formula; space group; system; method; remark; result
monoclinic HfO2; P21/c; C on O's site, on the O site with 3 Hf neighbours at a mean 2.08 Å, net spin 0 μB at charge +6 and 1 μB at charge +5; hybrid DFT (HSE06); "it has rearranged away from the named sites; one charge is never the lowest (negative U); an unsure charge correction; other motions may carry the capture; such barriers missed their lab check, and real ones can be far lower"; Marcus capture barrier (electron capture at charge +6) 0.14 eV
β-N4Si3; -; gold-on-silicon substitution, net spin 0 μB at charge -1 and 1 μB at charge -2, in a metastable form at charge -1; hybrid DFT (HSE06); "a lower electronic state was found; such barriers missed their lab check, and real ones can be far lower"; Marcus capture barrier (hole capture at charge -2) 0.84 eV
4H-CSi; P63mc; vacancy–vacancy complex (V_{C}–V_{C}), on the quasi-cubic site of C and the quasi-cubic site of C, net spin 0 μB at charge 0 and 1 μB at charge -1; HISS; such barriers missed their lab check, and real ones can be far lower; "Marcus capture barrier (electron capture at charge 0) 0.09 eV; Marcus capture barrier (hole capture at charge -1) 2.35 eV"
low quartz (O2Si); -; osmium-on-silicon substitution, net spin 1 μB at charge +1 and 0 μB at charge 0; hybrid DFT (HSE06); "the spin is unsure; such barriers missed their lab check, and real ones can be far lower"; Marcus capture barrier (hole capture at charge 0) 0.90 eV
wurtzite GaN; P63mc; Sc on Ga's site next to a vacancy of N, net spin 0 μB at charge +3 and 1 μB at charge +2, in a metastable form at charge +3; DD-r2SCAN; "the pair isn't bound at some charges; such barriers missed their lab check, and real ones can be far lower"; "Marcus capture barrier (electron capture at charge +3) 2.31 eV; classical capture barrier from the configuration-coordinate curves (hole capture at charge +2) 0.05 eV; Marcus capture barrier (hole capture at charge +2) 0.05 eV"
Si; -; sulfur–hydrogen complex (S_{Si}–H_{i}), net spin 0 μB at charge +1 and 1 μB at charge 0; HISS; "depends on the cell's size; such barriers missed their lab check, and real ones can be far lower"; Marcus capture barrier (electron capture at charge +1) 0.00 eV
zinc-blende SiGe; F-43m; Ga on Si's site next to a vacancy of Si, an ordered alloy, net spin 0 μB at charge -1 and 1 μB at charge -2; DD-r2SCAN; "the same atoms are lower as another defect; the spin is unsure; the pair isn't bound at some charges; such barriers missed their lab check, and real ones can be far lower"; "Marcus capture barrier (electron capture at charge -1) 0.34 eV; Marcus capture barrier (hole capture at charge -2) 0.79 eV"
corundum (Al2O3); -; rhodium-on-aluminum substitution, net spin 2 μB at charge -2 and 1 μB at charge -3; hybrid DFT (HSE06); "one charge is never the lowest (negative U); one vibration describes it poorly; from an extrapolated curve; such barriers missed their lab check, and real ones can be far lower"; Marcus capture barrier (electron capture at charge -2) 0.55 eV
InGaZnO4; P2/m; Li on Zn's site next to a vacancy of In, with its cations ordered, on the In site with 6 O neighbours at a mean 2.19 Å, net spin 1 μB at charge -1 and 2 μB at charge -2, in a metastable form at charge -1; HISS; "may be a broken-symmetry spin state; one charge is never the lowest (negative U); other motions may carry the capture; the carrier changes its orbital on the way; such barriers missed their lab check, and real ones can be far lower"; Marcus capture barrier (electron capture at charge -1) 0.31 eV
β-Ga2O3; C2/m; C on O's site, on the O site with 3 Ga neighbours at a mean 1.87 Å, net spin 1 μB at charge +5 and 0 μB at charge +4; DFT (r2SCAN); "it has rearranged away from the named sites; the same atoms are lower as another defect; an unsure charge correction; one vibration describes it poorly; one charge would lose its carrier to a band; from an extrapolated curve; such barriers missed their lab check, and real ones can be far lower"; Marcus capture barrier (electron capture at charge +5) 0.47 eV